{"compound": "Ba2PI", "space_group": "R-3m, rhombohedral", "method": "WC", "remark": "doubtful: it includes the strain energy of another functional's geometry", "heat of formation [eV/atom]": -1.53}